When a Te atom occupying a S lattice site (site 2 of 3) in wurtz-stannite CdCu₂SiS₄ (1 of 16 replaced) is calculated with HSE06, the lattice parameter along the a axis is 7.703 angstrom, the lattice constant b is 6.535 angstrom, the c-axis length is 6.345 angstrom, the average nearest-neighbor distance at the 4-coordinate dopant site is 2.576 angstrom and the volumetric strain based on volume per atom is 2.426 %. We ran r2SCAN on Co7Pt (Fm-3m) and found that its lattice parameter along the a axis is 7.181 angstrom. We ran r2SCAN on Zn5Te2SSe2 (P1) and found that its lattice parameter along the a axis is 5.786 angstrom, its lattice constant b is 7.086 angstrom and its c-axis length is 7.086 angstrom. When a Ge atom occupying an As lattice site in trigonal ZrBaAs₂O₈ (P3̄) (1 of 6 replaced) is calculated with r2SCAN, the lattice parameter along the a axis is 5.367 angstrom, the c-axis length is 7.578 angstrom, the average nearest-neighbor distance at the 4-coordinate dopant site is 1.745 angstrom and the volumetric strain based on volume per atom is 0.482 %. We ran r2SCAN on rhombohedral Ga₃Co₄Fe (R3̄m) and found that its lattice parameter along the a axis is 4.017 angstrom and its c-axis length is 19.86 angstrom. We ran HSE06 on Ta substituting for Ca in orthorhombic CaZrO3 (Pnma) (12.5% Ta) and found that its lattice parameter along the a axis is 5.756 angstrom, its lattice constant b is 8.035 angstrom, its c-axis length is 5.528 angstrom and its volumetric strain based on volume per atom is -0.488 %. As measured, Fe3Ge (Pm-3m) has a = 3.66 Å (cubic L1_2 (ε1)). We ran PBEsol on cubic Fe₃Ge (Pm3̄m) and found that its lattice parameter along the a axis is 3.584 angstrom. When tetragonal SnV₃ (P4/mmm) is calculated with r2SCAN, the lattice parameter along the a axis is 4.138 angstrom and the c-axis length is 3.517 angstrom. When monoclinic Cd₂Si₂PAs₃ (C2) is calculated with r2SCAN, the lattice parameter along the a axis is 12.24 angstrom, the lattice constant b is 5.884 angstrom, the c-axis length is 5.844 angstrom, the density is 4.790 g/cm^3, the average nearest-neighbour interatomic distance is 2.379 angstrom and the conventional-cell β is 117.9 °. When a P atom occupying a C lattice site in hexagonal Nb₄C₂SiGe (P6̄m2) (1 of 8 replaced) is calculated with r2SCAN, the lattice parameter along the a axis is 3.298 angstrom, the c-axis length is 12.32 angstrom, the average nearest-neighbor distance at the 6-coordinate dopant site is 2.368 angstrom and the volumetric strain based on volume per atom is 2.599 %. When hexagonal PtBaTe (P6₃/mmc) is calculated with r2SCAN, the lattice parameter along the a axis is 4.661 angstrom and the c-axis length is 9.320 angstrom. We ran r2SCAN on rhombohedral ScYAsSe (R3m) and found that its lattice parameter along the a axis is 3.916 angstrom and its c-axis length is 20.49 angstrom. We ran rVV10 on monoclinic VTeSe₄ (C2/m) and found that its lattice parameter along the a axis is 12.15 angstrom, its lattice constant b is 3.711 angstrom, its c-axis length is 6.845 angstrom, its density is 5.385 g/cm^3, its average nearest-neighbour interatomic distance is 2.609 angstrom and its conventional-cell β is 99.03 °. We ran r2SCAN on Sc substituting for Hf in HfSnO4 (I-4m2) (1 in 5) and found that its lattice parameter along the a axis is 3.974 angstrom, its c-axis length is 10.54 angstrom, its average nearest-neighbor distance at the 6-coordinate dopant site is 2.118 angstrom and its volumetric strain based on volume per atom is 0.288 %. When a Si atom occupying an Al lattice site in cubic YbAl₂ (ytterbium dialuminide) (Fd3̄m) (1 of 16 replaced) is calculated with r2SCAN, the lattice parameter along the a axis is 7.795 angstrom, the average nearest-neighbor distance at the 6-coordinate dopant site is 2.764 angstrom and the volumetric strain based on volume per atom is -1.153 %. We ran r2SCAN on an In atom occupying a Pd lattice site (site 3 of 3) in orthorhombic GaPd₄La₂As₃ (C222) (1 of 12 replaced) and found that its lattice parameter along the a axis is 6.188 angstrom, its lattice constant b is 6.193 angstrom, its c-axis length is 10.42 angstrom, its average nearest-neighbor distance at the 5-coordinate dopant site is 2.726 angstrom and its volumetric strain based on volume per atom is 2.250 %. We ran r2SCAN on orthorhombic NiCo₄Fe₃B₄ (Cmm2) and found that its lattice parameter along the a axis is 4.143 angstrom, its lattice constant b is 7.205 angstrom and its c-axis length is 7.062 angstrom. When a P atom occupying a N lattice site (site 7 of 8) in orthorhombic ScYN₂ (Pmm2) (1 of 16 replaced) is calculated with r2SCAN, the lattice parameter along the a axis is 4.826 angstrom, the lattice constant b is 4.754 angstrom, the c-axis length is 9.520 angstrom, the average nearest-neighbor distance at the 6-coordinate dopant site is 2.538 angstrom and the volumetric strain based on volume per atom is 4.008 %. When an In atom occupying a Ga lattice site in rhombohedral GaRu₄Zr₃ (R3̄m) (1 of 4 replaced) is calculated with r2SCAN, the lattice parameter along the a axis is 4.539 angstrom, the c-axis length is 22.19 angstrom, the average nearest-neighbor distance at the 14-coordinate dopant site is 2.968 angstrom and the volumetric strain based on volume per atom is 1.040 %. We ran PBEsol on a Bi atom occupying a Sb lattice site in monoclinic AuSrSbTe₃ (P2₁/m) (1 of 4 replaced) and found that its lattice parameter along the a axis is 8.789 angstrom, its lattice constant b is 4.392 angstrom, its c-axis length is 9.661 angstrom, its average nearest-neighbor distance at the 6-coordinate dopant site is 3.107 angstrom and its volumetric strain based on volume per atom is 0.757 %. We ran r2SCAN on an Y atom occupying a La lattice site in rhombohedral Pt₄La₃ (R3̄) (1 of 12 replaced) and found that its lattice parameter along the a axis is 13.87 angstrom, its c-axis length is 5.818 angstrom, its average nearest-neighbor distance at the 10-coordinate dopant site is 3.117 angstrom and its volumetric strain based on volume per atom is -0.997 %. We ran r2SCAN on Cu substituting for Au in BaAu2Sn (R-3m) (1 in 16) and found that its lattice parameter along the a axis is 4.762 angstrom, its c-axis length is 16.98 angstrom, its average nearest-neighbor distance at the 10-coordinate dopant site is 3.101 angstrom and its volumetric strain based on volume per atom is -0.522 %. We ran r2SCAN on tetragonal Zn₄PdHf (P4/mmm) and found that its lattice parameter along the a axis is 3.021 angstrom and its c-axis length is 9.979 angstrom. When orthorhombic Cd₂SeTe (Pmn2₁) is calculated with r2SCAN, the lattice parameter along the a axis is 4.497 angstrom, the lattice constant b is 8.994 angstrom and the c-axis length is 6.316 angstrom. We ran r2SCAN on Ba2NH (R3m) and found that its lattice parameter along the a axis is 3.939 angstrom and its c-axis length is 21.04 angstrom. When tetragonal Fe₂MnTi₃ (P4/mmm) is calculated with r2SCAN, the lattice parameter along the a axis is 2.950 angstrom and the c-axis length is 8.913 angstrom. When Mg substituting for In (site 2 of 3) in In5AlP6 (Pmm2) (1 in 10) is calculated with r2SCAN, the lattice parameter along the a axis is 4.098 angstrom, the lattice constant b is 12.40 angstrom, the c-axis length is 5.811 angstrom, the average nearest-neighbor distance at the 4-coordinate dopant site is 2.519 angstrom and the volumetric strain based on volume per atom is -0.497 %. We ran PBEsol on a F atom occupying an O lattice site (next to 2 Ti) in trigonal PbTi₂Ba₃O₉ (P3̄m1) (1 of 18 replaced) and found that its lattice parameter along the a axis is 5.785 angstrom, its c-axis length is 7.134 angstrom, its average nearest-neighbor distance at the 2-coordinate dopant site is 2.235 angstrom and its volumetric strain based on volume per atom is 2.833 %. When tetragonal W₂NbTa (P4/mmm) is calculated with r2SCAN, the lattice parameter along the a axis is 3.225 angstrom and the c-axis length is 6.461 angstrom. We ran r2SCAN on a Pt atom occupying a Ru lattice site (site 1 of 2) in monoclinic Al₆CoRh₂Ru₃ (C2/m) (1 of 6 replaced) and found that its lattice parameter along the a axis is 7.248 angstrom, its lattice constant b is 12.56 angstrom, its c-axis length is 4.186 angstrom, its average nearest-neighbor distance at the 8-coordinate dopant site is 2.617 angstrom and its volumetric strain based on volume per atom is 0.443 %. When monoclinic NiMg₁₁Sr (C2/m) is calculated with r2SCAN, the lattice parameter along the a axis is 5.691 angstrom, the lattice constant b is 14.43 angstrom and the c-axis length is 7.766 angstrom. We ran r2SCAN on a Ta atom occupying an Y lattice site in hexagonal Y₂CuGeBi (P6₃/mmc) (1 of 12 replaced) and found that its lattice parameter along the a axis is 4.245 angstrom, its c-axis length is 14.91 angstrom, its average nearest-neighbor distance at the 9-coordinate dopant site is 2.889 angstrom and its volumetric strain based on volume per atom is -2.295 %.